Crystal  Symmetry  Method  ωp [eV]  rms Fermi velocity ⟨v_F²⟩^(1/2) [×10⁵ m/s]  Electrical resistivity times electron MFP [×10⁻¹⁶ Ω m²]  Minimum plasma frequency [eV]  Maximum plasma frequency [eV]  Figure of merit ρλ along the optimal transport axis [×10⁻¹⁶ Ω m²]
Ca2Zn4AlSi3  P-4m2  DFT (r2SCAN)  4.12  7.76  26.1  1.64  4.91  19.0
ZrTiCr4  P-3m1  DFT (r2SCAN)  2.50  2.33  19.4  2.42  2.65  17.6
HfNbCu  P4/nmm  DFT (r2SCAN)  5.33  4.96  8.87  3.59  6.02  6.96
YPt2In7  I4/mmm  DFT (r2SCAN)  5.17  8.72  17.4  4.16  5.61  15.2